amorphous InGaZnO4, O atom (of a hydroxyl; neighbours Ga at 1.93 Å (which has 4 O), Ga at 1.95 Å (5 O); H at 0.978 Å; 0.98 Å from the defect) at interstitial H (charge +1; as a hydroxyl; nearest metals Ga at 2.4 Å, Ga at 2.5 Å, Zn at 2.7 Å, Ga at 3.0 Å and Ga at 3.1 Å), 1 eV broadening, energy scale calibrated to ZnO's measured peak; r²SCAN with half a core hole (remark: not checked against measurements; a learned potential made the glass); σ_peak of the O K-edge absorption (single peak) 1.91 Mb
Ru(acac)3 adsorbed on hydroxylated monoclinic HfO2(-111), with 2.3 terminal OH and 2.3 bridging OH per nm², coverage 0.57 per nm², intact; r²SCAN+rVV10 (remark: partly dissociated, with a bond stretched by over 18%); shortest adsorbate–surface O–Hf distance 2.17 Å; shortest adsorbate–surface Ru–O distance 1.96 Å; minimum H-bond length, surface O-H···O (H···acceptor distance) 1.79 Å; largest Ru-O bond length change, adsorbed minus free molecule 1.911 Å; largest C-O bond length change, adsorbed minus free molecule 0.033 Å; maximum adsorption-induced C–C bond length change 0.020 Å
rutile TiO2 with 1 Hf for Ti in 8 formula units, (110) film clamped to the lattice of RuO2, space group Cm, the ideal rutile cell's axes a ≤ b; PBEsol on r²SCAN+rVV10 geometries (remark: not checked against measurements; for one orientation of the dopants; its symmetry isn't settled); average Born effective charge of Ti along the a axis 6.33 e; average Born effective charge of Ti along the b axis 6.33 e; average Born effective charge of Ti along the c axis 7.26 e; average Born effective charge of Hf along the a axis 6.11 e; average Born effective charge of Hf along the b axis 6.11 e; average Born effective charge of Hf along the c axis 6.91 e
surface reaction AlHI_ads → AlI_ads + H_ads on IrAl(110), Al/Ir termination; rev-vdW-DF2 (remark: this method puts whole depositions too far uphill; a bond is so stretched that an adsorbate may be little more than its pieces); reaction energy relative to isolated adsorbed species, without coadsorbate interactions -0.14 eV
tetragonal rutile stannic oxide, Mg dopant on a Sn site, charge +1, spin 3/2, about Cs symmetry, nucleus: Sn with 6 O at 2.01 to 2.16 Å, 2.16 Å from the atom with the most spin, mean of 2 alike; DD-PBE0 on HSE06 geometries (remark: a lower, rearranged state exists; the ground state is unsure; the isotropic part lacks core polarization); isotropic ¹¹⁹Sn hyperfine coupling constant A_iso 48.2 MHz; ¹¹⁹Sn dipolar hyperfine coupling T (A∥ = a_iso + 2T) 1.78 MHz
rutile TiO₂/HfO₂ (001) superlattice, 3/3 cation-plane stacking, zero stress, Pm symmetry, ideal rutile axes a ≤ b; PBEsol (remark: not checked against measurements; functionals give different space groups); unit-cell edge length a 4.721 Å; b 4.728 Å; c-axis length 3.081 Å; V/Z 34.39 Å3; max(abs(α − 90°), abs(β − 90°), abs(γ − 90°)) 0.3 deg
hydroxylated α-Al₂O₃(0001) with a bridging OH density of 15.3 nm⁻², band of the O-H stretch of OH bonded to two Al (the higher in wavenumber of 2 such; 3 modes per cell) at the reacting site before the step O-H* + SiCl4 → O-SiCl3* + HCl, in-plane cell area of 1.4 nm²; r²SCAN+rVV10 (remark: such values missed their lab check in r2SCAN+rVV10); mean harmonic wavenumber weighted by IR intensity 3865 cm-1; Morse-corrected vibrational frequency 3678 cm-1; harmonic wavenumber with deuterium substituted for hydrogen 2813 cm-1
single Nb atom on free-standing monolayer 1H-MoS₂ with a V_MoS3 vacancy complex (one Mo and three neighbouring S, cut from the upper face), at its adsorption site for approach from above, sheet supercell of 77 atoms; r²SCAN+rVV10; highest occupied level relative to vacuum on the atom side -5.72 eV; lowest unoccupied level relative to vacuum on the atom side -5.26 eV
gallium(III) antimonide, Si dopant on a Ga site, at the chemical-potential limit giving the lowest formation energy, Δμ(Si) = 0 eV, Δμ(Ga) = -0.42 eV (elemental references); r²SCAN+rVV10 with HSE06 band edges + a hydrogenic model with r²SCAN's band mass (remark: an unsure finite-size correction; not converged with the cell's size; not checked against measurements); formation energy E_f of the defect with charge 0 for a Fermi level at the top of the valence band 1.17 eV
antipolar orthorhombic (Pbca) ZrO2 with La on 6.25% of the cation sites, Ce on 3.12% of the cation sites and compensating vacancies on 1.56% of the O sites, stress-free, one quasi-random Zr29La2CeO63 cell; r²SCAN (remark: not checked against measurements); ΔE vs. Pca2_1 -1.9 meV per formula unit
amorphous indium gallium zinc oxide with an atomic ratio of In:Ga:Zn = 4:2:3, O atom (bonded to 2 In and 1 Ga; 3.00 Å from the defect) at interstitial H (charge +1; as a hydroxyl; nearest metals In at 2.7 Å, Ga at 2.7 Å, In at 2.8 Å, In at 2.8 Å and Ga at 3.2 Å); HSE06 on r²SCAN geometries (remark: such values missed their lab check; a learned potential made the glass); ¹⁷O quadrupolar coupling constant C_Q 4.82 MHz
elementary step CH₃CH₂CH₂* + * → CH₃CHCH₂* + H* on Ir(111); harmonic transition-state theory on rev-vdW-DF2 (remark: this method missed its lab check on barriers); log10(k_f/s⁻¹) at 200 °C 9.7; log10(k_f/s⁻¹) at 300 °C 10.3; log10(k_f/s⁻¹) at 400 °C 10.7; base-10 logarithm of the per-site reverse rate constant in s⁻¹ at 300 °C and unit coverages 6.7
fourth intermediate in the aqueous cleavage of the Si-N bond of Si(NHSiH3)2F-NHSiH3 (a cluster model of silicon nitride) by water (helped by H3PO4), 3 further explicit waters, etchant at 1 mol/L, associative path; at this point: adduct; ωB97M-V/SMD//B3LYP-D4; Wiberg bond index of the Si–N bond to the leaving group 0.47; IAO atomic charge at the Si centre 1.78 e; intrinsic atomic orbital (IAO) charge of the departing nitrogen -0.92 e
Si–O bond scission by H₃PO₄ in water for the SiH₂(OH)–OSiH₃ cluster model of hydrogen silsesquioxane (HSQ), explicit solvation by 3 further H2O, 1 mol dm⁻³ etchant, by an associative mechanism; PBE0-D3(BJ)/SMD//B3LYP-D4 (remark: this method missed its lab check); relative Gibbs energy of the pre-reactive complex (25 °C, separated reactants as zero) 15.1 kJ/mol; ΔG‡(TS1) vs. separated reactants (Si–O formation, 25 °C) 64.1 kJ/mol; Gibbs energy of the addition intermediate at 25 °C measured from the isolated reactants 57.5 kJ/mol; relative Gibbs energy of TS2 (Si-O cleavage and H transfer, 25 °C, separated reactants = 0) 57.3 kJ/mol; ΔG_PC relative to isolated reactants (T = 25 °C) 28.7 kJ/mol
Si on Ga's site with added H near the interface of amorphous Al2O3 on amorphous InGa3Zn2O8, 2.0 Å into the amorphous InGa3Zn2O8 from interface 1; HSE06 (remark: one site in one model; one charge is only metastable; the glass itself may hold the carrier; the passivant doesn't stay bonded at the defect; includes a wider rearrangement of the stack; its depth differs with its charge; this method missed its lab check); +2/0 CTL referenced to the VBM of amorphous InGa₃Zn₂O₈ 3.03 eV
H atom transfer from adsorbed Ru(OH) to the Al-terminated RuAl(100) surface, leaving RuO*; harmonic transition-state theory on optB88-vdW//rev-vdW-DF2 (remark: the same calculation in rev-vdW-DF2 missed its lab check on barriers); log10(k_f/s⁻¹) at 200 °C 1.3; log10(k_f/s⁻¹) at 300 °C 3.1; log10(k_f/s⁻¹) at 400 °C 4.3; base-10 logarithm of the per-site reverse rate constant in s⁻¹ at 300 °C and unit coverages 3.1
dissociation of adsorbed Rh(CH₂CHCH₂) into adsorbed Rh and adsorbed CH₂CHCH₂ on the mixed Al/Rh-terminated RhAl(110) surface; harmonic transition-state theory on RPBE//rev-vdW-DF2 (remark: DFT didn't follow the whole path); log10(k_f/s⁻¹) at 200 °C -0.5; log10(k_f/s⁻¹) at 300 °C 1.9; log10(k_f/s⁻¹) at 400 °C 3.5; base-10 logarithm of the per-site reverse rate constant in s⁻¹ at 300 °C and unit coverages 6.2
single tantalum adatom on a bare TaC(100) surface; rev-vdW-DF2 (remark: the same calculation in r2SCAN+rVV10 missed its lab check on barriers); adatom migration barrier for hopping in the most favourable direction 0.185 eV
(0001) face of bare cobalt, ordered monolayer of the carboxylic acid C5H10O2 (R-COOH → RCOO* + ½ H2, R = butyl), 2-molecule cell, 5.44 molecules/nm²; r²SCAN+rVV10 on rev-vdW-DF2 geometries (remark: not checked against measurements; uncertain by about 0.2 μB); spin moment change Δm_s of the FM slab on coating 0.2 μB per molecule
the reaction NH2* → NH* + H* on Ru(0001) precovered with 5.9 NH per nm², 1.02 nm² cell; RPBE//rev-vdW-DF2 (remark: counts from the reactant's rearranged layer); reverse activation energy relative to the separately adsorbed products 1.37 eV; ΔE_a,app (covered − clean), with gas-phase reference states 0.45 eV
pseudomorphic Os on Pt(111); r²SCAN+rVV10 (remark: this method missed its lab check on wetting; the slab's magnetism may be an artefact); per-atom energy of deposited monolayer 1 relative to the unstrained bulk metal (negative if the film wets the substrate) 0.97 eV; formation energy per atom of monolayer 2 relative to the unstrained bulk metal -0.24 eV; formation energy per atom of monolayer 3 relative to the unstrained bulk metal -0.02 eV; first-monolayer wetting energy per unit area relative to the bulk metal (negative = wetting) 2.34 J m⁻²; binding energy per atom of the first monolayer relative to free atoms (positive = bound) 7.59 eV; subsurface burial energy of the first monolayer, per atom (negative if burial is favored) -0.68 eV
aqueous equilibrium [Zr(OH)(H2O)6]³⁺ + H2O ⇌ [Zr(OH)2(H2O)6]²⁺ + H⁺; PBE0-D3(BJ)/SMD//B3LYP-D4 with no outer waters and a literature proton hydration energy (remark: the same calculation in ωB97M-V/SMD missed its lab check; the method's mean absolute error on like measurements is 4.1 log units); ionisation constant pKa at 25 °C -1.7
alpha-Si3N4 [P31c], Er on Si's site, on the 6c site with 4 N neighbours at a mean 1.74 Å; HSE06 (remark: the host's gap may be too narrow; not checked against measurements; 4f levels left out); ε(+1/-1) − E_v 1.57 eV; E_c − ε(+1/-1) 4.56 eV
α-quartz SiO2 [P3221], C on O's site next to N on O's site, charge +1, atom: C with 1 N at 1.33 Å and 2 Si at 1.94 to 1.96 Å, part of the defect; PBEsol ΔSCF on r²SCAN geometries (remark: such values missed their lab check; less sure, as charge may have moved towards the hole); C 1s BE shift referenced to the carbon-on-silicon defect with charge 0 -4.53 eV